Ba/Zr co-doped SrTiO<sub>3</sub> perovskite (2 Ba replacing Sr and 2 Zr replacing Ti per 8 f.u.) (one quasi-random cell, stress-free, space group Cc, pseudocubic axes a ≤ b ≤ c, single domain at 0 K and fixed strain) was studied in DFT-LDA (remark: the same calculation in r2SCAN+rVV10 missed its lab check; the cell is polar, so this may be a frozen ferroelectric's response; omits the quantum motion that keeps real SrTiO3 non-polar), where its lowest principal static dielectric constant equals 52.8, its middle principal value of the diagonalised static permittivity tensor equals 95.0 and its highest principal value of the static permittivity tensor equals 101.
Within r2SCAN+rVV10 with PBEsol's Born charges and ε∞, potassium-substituted perovskite SrHfO<sub>3</sub> with 1 O vacancy, 2 K for Sr per 8 formula units (lowest arrangement found, stress-free, space group Pm, pseudocubic axes a ≤ b ≤ c, single domain at 0 K and fixed strain) (remark: this method missed its lab check) is found to have a lowest principal static dielectric constant of 23.9, a middle principal value of the diagonalised static permittivity tensor of 24.9 and a highest principal value of the static permittivity tensor of 27.2.
perovskite BaTiO3 with 1 Zn for Ti and 1 O vacancy in 8 formula units (lowest arrangement found, stress-free, space group Cm, pseudocubic axes a ≤ b ≤ c, single domain at 0 K and fixed strain) was studied in DFT (PBEsol) (remark: the same calculation in r2SCAN+rVV10 missed its lab check; the cell is polar, so this may be a frozen ferroelectric's response), where its lowest principal static dielectric constant equals 35.4, its middle principal value of the diagonalised static permittivity tensor equals 89.3 and its highest principal value of the static permittivity tensor equals 111.
Within DFT-LDA, the perovskite compound PbTiO<sub>3</sub> ((111) film at -2% biaxial strain, space group Cm, pseudocubic axes a ≤ b ≤ c, single domain at 0 K and fixed strain) (remark: the same calculation in r2SCAN+rVV10 missed its lab check; functionals give different space groups; the cell is polar, so this may be a frozen ferroelectric's response; one mode may be slightly unstable) is found to have a lowest principal static dielectric constant of 47.9, a middle principal value of the diagonalised static permittivity tensor of 247 and a highest principal value of the static permittivity tensor of 254.
rock-salt MgO with 2 B for Mg and 1 Mg vacancy in 16 formula units (lowest arrangement found, stress-free, space group Fmm2, pseudocubic axes a ≤ b ≤ c, single domain at 0 K and fixed strain) was studied in DFT (PBEsol) (remark: the same calculation in r2SCAN+rVV10 missed its lab check; r2SCAN+rVV10 misses the rise in permittivity seen in real (Be,Mg)O films), where its lowest principal static dielectric constant equals 8.68, its middle principal value of the diagonalised static permittivity tensor equals 9.17 and its highest principal value of the static permittivity tensor equals 12.3.
Within r2SCAN+rVV10 with PBEsol's Born charges and ε∞, rock-salt MgO with 2 Hf for Mg and 2 Mg vacancies in 16 formula units (lowest arrangement found, stress-free, space group C2/m, pseudocubic axes a ≤ b ≤ c, single domain at 0 K and fixed strain) (remark: this method missed its lab check; r2SCAN+rVV10 misses the rise in permittivity seen in real (Be,Mg)O films) is found to have a lowest principal static dielectric constant of 9.62, a middle principal value of the diagonalised static permittivity tensor of 12.8 and a highest principal value of the static permittivity tensor of 14.1.
rutile-type TiO<sub>2</sub> with 1 P on the Ti sublattice and 1 N on the O sublattice per 16-formula-unit cell (lowest arrangement found, stress-free, space group Cm, the ideal rutile cell's axes a ≤ b, single domain at 0 K and fixed strain) was studied in r2SCAN+rVV10 with PBEsol's Born charges and ε∞ (remark: this method missed its lab check; the rutile cell is partly reconstructed; the rutile cell can't hold a distortion that may lower it; the cell is polar, so this may be a frozen ferroelectric's response; undoped rutile TiO2 comes out much too soft), where its lowest principal static dielectric constant equals 59.0, its middle principal value of the diagonalised static permittivity tensor equals 82.1 and its highest principal value of the static permittivity tensor equals 149.
rock-salt MgO with 4 Sc for Mg and 2 Mg vacancies in 16 formula units (lowest arrangement found, stress-free, space group C2/m, pseudocubic axes a ≤ b ≤ c, single domain at 0 K and fixed strain) was studied in DFT (PBEsol) (remark: the same calculation in r2SCAN+rVV10 missed its lab check; r2SCAN+rVV10 misses the rise in permittivity seen in real (Be,Mg)O films), where its lowest principal static dielectric constant equals 12.4, its middle principal value of the diagonalised static permittivity tensor equals 13.1 and its highest principal value of the static permittivity tensor equals 16.2.
Ca/Zr co-doped SrTiO<sub>3</sub> perovskite (1 Ca replacing Sr and 1 Zr replacing Ti per 8 f.u.) (one quasi-random cell, stress-free, space group P1, pseudocubic axes a ≤ b ≤ c, single domain at 0 K and fixed strain) was studied in DFT (PBEsol) (remark: the same calculation in r2SCAN+rVV10 missed its lab check; the perovskite cell's tilts and polarity may come from its cation order; the cell is polar, so this may be a frozen ferroelectric's response; omits the quantum motion that keeps real SrTiO3 non-polar), where its lowest principal static dielectric constant equals 69.2, its middle principal value of the diagonalised static permittivity tensor equals 96.9 and its highest principal value of the static permittivity tensor equals 131.
a (001)-oriented BaTiO<sub>3</sub>/BaZrO<sub>3</sub> perovskite superlattice (3 and 1 cation planes in turn, stress-free, space group Pmc21, pseudocubic axes a ≤ b, single domain at 0 K and fixed strain) was studied in DFT-LDA (remark: the same calculation in r2SCAN+rVV10 missed its lab check; the cell is polar, so this may be a frozen ferroelectric's response), where its lowest principal static dielectric constant equals 29.1, its middle principal value of the diagonalised static permittivity tensor equals 41.5 and its highest principal value of the static permittivity tensor equals 97.2.
Ruddlesden-Popper Ba4Ti3O10 ((001) film at +2% biaxial strain, space group Fmm2, the ideal Ruddlesden-Popper cell's axes a ≤ b, single domain at 0 K and fixed strain) was studied in r2SCAN+rVV10 with PBEsol's Born charges and ε∞ (remark: this method missed its lab check), where its lowest principal static dielectric constant equals 22.5, its middle principal value of the diagonalised static permittivity tensor equals 28.7 and its highest principal value of the static permittivity tensor equals 35.6.